DFT results

A full inhibitor layer of 3-hexyne (bound by hexyne → C6H9* + ½ H2) on bare Ru(0001) (1.57 nm² cell, 3.2 molecules per nm²) was studied in r2SCAN+rVV10, where its mean length of the C-Ru bonds to the surface equals 2.18 Å, its mean Bader charge of a molecule's largest adsorbed fragment equals -0.70 e and its change in the cell's dipole moment from the uninhibited surface (positive if its positive end points outward) equals 1.50 e Å.